DFT results

formula & system & method & remark & result \\
\hline
SnF$_{4}$(001) & reaction Sn* + F* + Sn(acac)2(g) → Sn(acac)* + SnF(acac)(g) at a top Sn atom (originally bonded to 6 F), 1.65 nm² cell & ωB97M-V//r2SCAN+rVV10 & not checked against measurements & ligand-uptake reaction energy -0.83 eV \\
amorphous mixed oxide of indium, gallium and zinc in the atomic proportions 2:1:3 & In atom (neighbours O at 2.07, 2.09 and 2.12 Å; nearest metal In at 3.22 Å; 1.4 Å from the defect) with the most spin in its sphere at an O vacancy (charge +1; the missing O was bonded to 1 In and 2 Zn; nearest metals In at 1.4 Å, Zn at 2.5 Å, Zn at 2.8 Å, In at 3.0 Å and Zn at 3.2 Å) & HSE06 on r2SCAN geometries & not checked against measurements; a learned potential made the glass; this method's Ga and In couplings were 30 to 70% too small in two measured radicals; the isotropic part lacks core polarization; this form is never the stable one in HSE06 & A$_{iso}$(¹¹⁵In) 4217 MHz; ¹¹⁵In HFCC (smallest-magnitude principal component) 4118 MHz; principal value of A(¹¹⁵In) with the second-largest magnitude 4120 MHz; principal ¹¹⁵In hyperfine coupling constant of greatest magnitude 4413 MHz \\
SiH$_{2}$Br$_{2}$/Mo(321) & - & detailed balance with unit sticking on optB88-vdW//rev-vdW-DF2 & the same calculation in rev-vdW-DF2 missed its lab check on binding energies; some starts fell apart, so it may be short-lived & log10 of the thermal desorption rate constant k$_{des}$ in s⁻¹ at 200 °C 5.5; log10 of the thermal desorption rate constant k$_{des}$ in s⁻¹ at 300 °C 7.3; log10 of the thermal desorption rate constant k$_{des}$ in s⁻¹ at 400 °C 8.5 \\
tetragonal rutile O$_{2}$Sn & F incorporated on the O sublattice (F$_{O}$), charge +1, no free-carrier scattering, averaged over directions & r2SCAN + T-matrix and Boltzmann transport & this method missed its lab check on dopants that give free carriers; the defect's scattering is probably a little low & critical defect concentration for a 10% drop in κ$_{L}$ at 300 K 1.2e+20 cm⁻³ \\